La3GaO6 (Cmc21) / r2SCAN+rVV10 / energy separation to the next conduction band at the CBM: 0.72 eV / minimum energy spacing between the highest and second-highest valence bands near the band edge: 0.01 eV / lowest hole effective mass in any crystal direction: 2.01 m_e / highest hole effective mass in any crystal direction: 14.31 m_e / energy separation between the VBM and the opposite-spin valence band edge: 0.00 eV / separation ΔE between the top valence band and the next lower band at the hole band edge: 0.08 eV
lithium niobite (LiNbO2) / r2SCAN / energy separation to the next conduction band at the CBM: 0.00 eV / minimum energy spacing between the highest and second-highest valence bands near the band edge: 0.18 eV / lowest hole effective mass in any crystal direction: 0.54 m_e / highest hole effective mass in any crystal direction: 2.00 m_e / energy separation between the VBM and the opposite-spin valence band edge: 0.00 eV / separation ΔE between the top valence band and the next lower band at the hole band edge: 0.44 eV
Mg3WN4 (Pmn2_1, No. 31) / r2SCAN / energy separation to the next conduction band at the CBM: 0.00 eV / minimum energy spacing between the highest and second-highest valence bands near the band edge: 0.00 eV / lowest hole effective mass in any crystal direction: 1.70 m_e / highest hole effective mass in any crystal direction: 2.90 m_e / energy separation between the VBM and the opposite-spin valence band edge: 0.00 eV / separation ΔE between the top valence band and the next lower band at the hole band edge: 0.29 eV
SrAl2S4 (Cccm) / r2SCAN / energy separation to the next conduction band at the CBM: 0.22 eV / minimum energy spacing between the highest and second-highest valence bands near the band edge: 0.00 eV / lowest hole effective mass in any crystal direction: 0.62 m_e / highest hole effective mass in any crystal direction: 1.72 m_e / energy separation between the VBM and the opposite-spin valence band edge: 0.00 eV / separation ΔE between the top valence band and the next lower band at the hole band edge: 0.00 eV
hexagonal LiI / r2SCAN+rVV10 / energy separation to the next conduction band at the CBM: 1.17 eV / minimum energy spacing between the highest and second-highest valence bands near the band edge: 0.00 eV / lowest hole effective mass in any crystal direction: 1.46 m_e / highest hole effective mass in any crystal direction: 2.31 m_e / energy separation between the VBM and the opposite-spin valence band edge: 0.00 eV / separation ΔE between the top valence band and the next lower band at the hole band edge: 0.02 eV
MgTiN2 (R-3m, No. 166) / r2SCAN / energy separation to the next conduction band at the CBM: 2.46 eV / minimum energy spacing between the highest and second-highest valence bands near the band edge: 0.00 eV / lowest hole effective mass in any crystal direction: 0.35 m_e / highest hole effective mass in any crystal direction: 2.19 m_e / energy separation between the VBM and the opposite-spin valence band edge: 0.00 eV / separation ΔE between the top valence band and the next lower band at the hole band edge: 0.00 eV
cubic K2SiF6 (Fm-3m, No. 225) / r2SCAN+rVV10 / energy separation to the next conduction band at the CBM: 2.55 eV / minimum energy spacing between the highest and second-highest valence bands near the band edge: 0.00 eV / lowest hole effective mass in any crystal direction: 8.23 m_e / highest hole effective mass in any crystal direction: 8.23 m_e / energy separation between the VBM and the opposite-spin valence band edge: 0.00 eV / separation ΔE between the top valence band and the next lower band at the hole band edge: 0.00 eV
CdZn4O5 (I-4m2, No. 119) / r2SCAN / energy separation to the next conduction band at the CBM: 2.39 eV / minimum energy spacing between the highest and second-highest valence bands near the band edge: 0.00 eV / lowest hole effective mass in any crystal direction: 1.91 m_e / highest hole effective mass in any crystal direction: 2.02 m_e / energy separation between the VBM and the opposite-spin valence band edge: 0.00 eV / separation ΔE between the top valence band and the next lower band at the hole band edge: 0.00 eV
zinc blende BePo (F-43m, No. 216) / r2SCAN+rVV10 / energy separation to the next conduction band at the CBM: 0.91 eV / minimum energy spacing between the highest and second-highest valence bands near the band edge: 0.00 eV / lowest hole effective mass in any crystal direction: 0.36 m_e / highest hole effective mass in any crystal direction: 0.36 m_e / energy separation between the VBM and the opposite-spin valence band edge: 0.00 eV / separation ΔE between the top valence band and the next lower band at the hole band edge: 0.00 eV
PdSeO3 (P2_1/m, No. 11) / r2SCAN / energy separation to the next conduction band at the CBM: 0.04 eV / minimum energy spacing between the highest and second-highest valence bands near the band edge: 0.68 eV / lowest hole effective mass in any crystal direction: 1.17 m_e / highest hole effective mass in any crystal direction: 7.45 m_e / energy separation between the VBM and the opposite-spin valence band edge: 0.00 eV / separation ΔE between the top valence band and the next lower band at the hole band edge: 0.91 eV
MgHgS2 (P-4m2, No. 115) / r2SCAN / energy separation to the next conduction band at the CBM: 2.71 eV / minimum energy spacing between the highest and second-highest valence bands near the band edge: 0.00 eV / lowest hole effective mass in any crystal direction: 0.92 m_e / highest hole effective mass in any crystal direction: 1.33 m_e / energy separation between the VBM and the opposite-spin valence band edge: 0.00 eV / separation ΔE between the top valence band and the next lower band at the hole band edge: 0.00 eV
LiScS2 (R-3m, No. 166) / r2SCAN+rVV10 / energy separation to the next conduction band at the CBM: 2.13 eV / minimum energy spacing between the highest and second-highest valence bands near the band edge: 0.00 eV / lowest hole effective mass in any crystal direction: 0.66 m_e / highest hole effective mass in any crystal direction: 1.17 m_e / energy separation between the VBM and the opposite-spin valence band edge: 0.00 eV / separation ΔE between the top valence band and the next lower band at the hole band edge: 0.00 eV
CaIn2O4 (Fd-3m, No. 227) / r2SCAN+rVV10 / energy separation to the next conduction band at the CBM: 3.51 eV / minimum energy spacing between the highest and second-highest valence bands near the band edge: 0.00 eV / lowest hole effective mass in any crystal direction: 3.26 m_e / highest hole effective mass in any crystal direction: 3.26 m_e / energy separation between the VBM and the opposite-spin valence band edge: 0.00 eV / separation ΔE between the top valence band and the next lower band at the hole band edge: 0.00 eV
Mg2CdZnS4 (I-42m, No. 121) / r2SCAN / energy separation to the next conduction band at the CBM: 1.12 eV / minimum energy spacing between the highest and second-highest valence bands near the band edge: 0.00 eV / lowest hole effective mass in any crystal direction: 1.11 m_e / highest hole effective mass in any crystal direction: 1.27 m_e / energy separation between the VBM and the opposite-spin valence band edge: 0.00 eV / separation ΔE between the top valence band and the next lower band at the hole band edge: 0.00 eV
SrAs2O6 (P-31m, No. 162) / r2SCAN+rVV10 / energy separation to the next conduction band at the CBM: 1.74 eV / minimum energy spacing between the highest and second-highest valence bands near the band edge: 0.01 eV / lowest hole effective mass in any crystal direction: 5.79 m_e / highest hole effective mass in any crystal direction: 6.56 m_e / energy separation between the VBM and the opposite-spin valence band edge: 0.00 eV / separation ΔE between the top valence band and the next lower band at the hole band edge: 0.19 eV
Sn2O3 (R-3, No. 148) / r2SCAN / energy separation to the next conduction band at the CBM: 1.37 eV / minimum energy spacing between the highest and second-highest valence bands near the band edge: 1.86 eV / lowest hole effective mass in any crystal direction: 0.59 m_e / highest hole effective mass in any crystal direction: 1.03 m_e / energy separation between the VBM and the opposite-spin valence band edge: 0.00 eV / separation ΔE between the top valence band and the next lower band at the hole band edge: 2.01 eV
zinc blende GeSi (F-43m, No. 216) / r2SCAN+rVV10 / energy separation to the next conduction band at the CBM: 0.73 eV / minimum energy spacing between the highest and second-highest valence bands near the band edge: 0.00 eV / lowest hole effective mass in any crystal direction: 0.25 m_e / highest hole effective mass in any crystal direction: 0.25 m_e / energy separation between the VBM and the opposite-spin valence band edge: 0.00 eV / separation ΔE between the top valence band and the next lower band at the hole band edge: 0.00 eV
Ga7AlO12 (P-1) / r2SCAN+rVV10 / energy separation to the next conduction band at the CBM: 3.08 eV / minimum energy spacing between the highest and second-highest valence bands near the band edge: 0.02 eV / lowest hole effective mass in any crystal direction: 2.53 m_e / highest hole effective mass in any crystal direction: 9.18 m_e / energy separation between the VBM and the opposite-spin valence band edge: 0.00 eV / separation ΔE between the top valence band and the next lower band at the hole band edge: 0.07 eV
GdBiSe3 (Pnma, No. 62) / r2SCAN+rVV10 / energy separation to the next conduction band at the CBM: 0.34 eV / minimum energy spacing between the highest and second-highest valence bands near the band edge: 0.00 eV / lowest hole effective mass in any crystal direction: 0.37 m_e / highest hole effective mass in any crystal direction: 3.39 m_e / energy separation between the VBM and the opposite-spin valence band edge: 0.00 eV / separation ΔE between the top valence band and the next lower band at the hole band edge: 0.18 eV
orthorhombic perovskite LaScO3 / r2SCAN+rVV10 / energy separation to the next conduction band at the CBM: 0.25 eV / minimum energy spacing between the highest and second-highest valence bands near the band edge: 0.00 eV / lowest hole effective mass in any crystal direction: 1.64 m_e / highest hole effective mass in any crystal direction: 3.68 m_e / energy separation between the VBM and the opposite-spin valence band edge: 0.00 eV / separation ΔE between the top valence band and the next lower band at the hole band edge: 0.03 eV
CuAlTeS (Cc, No. 9) / r2SCAN+rVV10 / energy separation to the next conduction band at the CBM: 0.04 eV / minimum energy spacing between the highest and second-highest valence bands near the band edge: 0.17 eV / lowest hole effective mass in any crystal direction: 0.26 m_e / highest hole effective mass in any crystal direction: 2.18 m_e / energy separation between the VBM and the opposite-spin valence band edge: 0.00 eV / separation ΔE between the top valence band and the next lower band at the hole band edge: 0.26 eV
NaAlMo2O8 (C2/c, No. 15) / r2SCAN+rVV10 / energy separation to the next conduction band at the CBM: 0.22 eV / minimum energy spacing between the highest and second-highest valence bands near the band edge: 0.00 eV / lowest hole effective mass in any crystal direction: 4.68 m_e / highest hole effective mass in any crystal direction: 8.77 m_e / energy separation between the VBM and the opposite-spin valence band edge: 0.00 eV / separation ΔE between the top valence band and the next lower band at the hole band edge: 0.09 eV
TlCr3S5 (C2/m, No. 12) / r2SCAN+rVV10 / energy separation to the next conduction band at the CBM: 0.28 eV / minimum energy spacing between the highest and second-highest valence bands near the band edge: 0.41 eV / lowest hole effective mass in any crystal direction: 0.69 m_e / highest hole effective mass in any crystal direction: 2.74 m_e / energy separation between the VBM and the opposite-spin valence band edge: 0.43 eV / separation ΔE between the top valence band and the next lower band at the hole band edge: 0.58 eV
Mg2ZnO3 (I4/mmm, No. 139) / r2SCAN / energy separation to the next conduction band at the CBM: 4.70 eV / minimum energy spacing between the highest and second-highest valence bands near the band edge: 0.46 eV / lowest hole effective mass in any crystal direction: 0.59 m_e / energy separation between the VBM and the opposite-spin valence band edge: 0.00 eV / separation ΔE between the top valence band and the next lower band at the hole band edge: 0.65 eV